First-principles data

1. NiAuSnSb (nickel gold tin antimonide) (#156): DFT (r2SCAN) DOS near EF (about ±0.2 eV) 0.412 states/eV per atom, average vF 7.348 10⁵ m/s
2. KInS (Cmcm), (001) surface, 6.0 Å film: DFT (r2SCAN) calculated band-gap energy 1.8 eV
3. (100)-oriented intermetallic TaWMo4 surface (#65), 6.7 Å thick film: DFT (r2SCAN) mean NN distance 2.690 angstrom, vertical distance between the film's topmost and bottommost nuclei 4.469 angstrom, separation of the closest pair of atoms 2.649 angstrom
4. YClBr2 (#12): evGW@r²SCAN calculated maximum bandgap in the neighbourhood of the Fermi energy 7.108 eV, calculated E_gap (HOMO-LUMO) 7.108 eV